First-principles data

| Crystal | Theory | Result |
|---|---|---|
| P substituting for Si in plane 4 (site 1, 4 Si neighbors) at the a-Co$_{0.50}$Si$_{0.50}$/Si interface, sample 2 | r2SCAN (VASP, relaxed) | dopant segregation energy referenced to the bulk -0.824 eV; electron barrier height shift -0.828 eV; ΔV (doped − undoped) -1.87 Å3 |
| Se-doped a-Ti$_{0.50}$(Si,Ge)0.50/Si$_{0.5}$Ge$_{0.5}$ contact (wide sample 2, dopant on Si site 6 in plane 1, with 3 Ti and 3 Si nearest neighbours) | PET-MAD (a learned potential, unrelaxed) | dopant segregation energy referenced to the bulk -1.78 eV |